Simulation summary

| Formula | Case | Functional | Remark | Log10 of the forward rate constant in s⁻¹ (200 °C) | Log10 of the forward rate constant in s⁻¹ (300 °C) | Log10 of the forward rate constant in s⁻¹ (400 °C) |
|---|---|---|---|---|---|---|
| reaction Rh(cod)(Cp)* → Rh(Cp)* + cod* on Rh(111) precovered with 10.2 H per nm² | 1.57 nm² cell, cod: 1,5-cyclooctadiene | harmonic transition-state theory on r2SCAN+rVV10//rev-vdW-DF2 | the same calculation in rev-vdW-DF2 missed its lab check on clean surfaces' barriers; DFT didn't follow the whole path; the slab's lower magnetic state isn't used; may be too fast, as any rise to the separated fragments isn't counted | -3.5 | -0.5 | 1.7 |